Calculated properties

Calculations on a (001)-oriented film of WGeSi (about 12 Å thick ({110} on the underlying tetragonal axes), with Pt for the outermost Ge) with DFT (PBE) yield a density of states within about 0.2 eV of the Fermi level of 0.571 states/eV per atom. Calculations on the (010) IrTiO$_{4}$ surface (P2$_{1}$/c) (7.3 Å film) with DFT (PBE) yield a density of states within about 0.2 eV of the Fermi level of 0.449 states/eV per atom. With DFT (PBEsol), we obtain for the (10-10) InLi$_{4}$Na$_{2}$Sb surface (R-3m) (4.2 Å film) a density of states within about 0.2 eV of the Fermi level of 0.300 states/eV per atom. With DFT (PBE), we obtain for the (010) surface of WTiSi2 (P-6m2) (7.4 Å film) a density of states within about 0.2 eV of the Fermi level of 0.821 states/eV per atom. Calculations on a (0001)-oriented film of Ni (about 8 Å thick, with Pd for the outermost Ni) with DFT (PBE) yield a density of states within about 0.2 eV of the Fermi level of 1.289 states/eV per atom, a spin polarisation near the Fermi level of -68.47 % and a largest spin moment on one atom of 0.800 μB. With r2SCAN meta-GGA, we obtain for the (0001) TaSi surface (P6$_{3}$/mmc) (9.8 Å film) (remark: doubtful) a density of states within about 0.2 eV of the Fermi level of 0.394 states/eV per atom. With r2SCAN meta-GGA, we obtain for the (100) ordered Hf$_{0.5}$Ti$_{0.5}$Ge$_{0.5}$Si$_{1.5}$ surface (C2) (8.6 Å film) a density of states within about 0.2 eV of the Fermi level of 0.392 states/eV per atom. With MS2, we obtain for a (111)-oriented film of Sc (about 8 Å thick, with Zr for the outermost Sc) a density of states within about 0.2 eV of the Fermi level of 2.468 states/eV per atom. Calculations on InAgTe$_{2}$ (R3m) with DFT (PBE) yield a density of states within about 0.2 eV of the Fermi level of 0.198 states/eV per atom. Calculations on the (11-20) AlNiMn surface (P6$_{3}$/mmc) (6.2 Å film) with DFT-LDA yield a density of states within about 0.2 eV of the Fermi level of 1.000 states/eV per atom, a spin polarisation near the Fermi level of -44.06 % and a largest spin moment on one atom of 3.388 μB. Calculations on the (101) L10 PtPd surface (9.0 Å film) with DFT (PBE) (remark: doubtful) yield a density of states within about 0.2 eV of the Fermi level of 1.945 states/eV per atom. With r2SCAN meta-GGA, we obtain for the (110) IrLaP surface (I4$_{1}$md) (7.3 Å film) a density of states within about 0.2 eV of the Fermi level of 0.440 states/eV per atom.